{"formula": "zinc blende GaAs", "sg": "F-43m", "case": "interstitial W, charge +1, spin 1/2, about C3v symmetry, nucleus: As with 4 Ga at 2.48 to 2.59 Å and 1 W at 2.78 Å, 2.78 Å from the atom with the most spin, mean of 3 alike", "xc": "PBEsol on HSE06 geometries", "quadrupole coupling eQVzz/h of ⁷⁵As [MHz]": 29.6, "net spin on the atom (in its Voronoi cell) [electrons]": 0.053}